DFT results

| Crystal | Theory | Remark | Energy of the defect at the boundary minus that of the same defect in bulk TiN [eV] |
|---|---|---|---|
| diffusion of the N vacancy along the Σ7 (321)[-111] symmetric tilt grain boundary in rock-salt TiN | r2SCAN | not checked against measurements | -0.39 |